Calculated properties

| Crystal | Space group | Case | Method | Remark | Net p spin on the atom (in its PAW sphere) [electrons] |
|---|---|---|---|---|---|
| HfO2 | Pca21 | La on Hf's site, charge 0, spin 1/2, about C1 symmetry, nucleus: O with 3 Hf at 2.11 to 2.24 Å and 1 La at 2.43 Å, 4.66 Å from the atom with the most spin | hybrid DFT (HSE06) | a lower, rearranged state exists; the electron may be partly the host's own | 0.015 |